Simulation summary

YGa2Al3N6 [No. 156] was studied in PET-OMAD-S (machine-learned potential) (remark: without LO-TO splitting), where its highest phonon wavenumber at q = 0 (without LO–TO splitting) equals 808 cm⁻¹.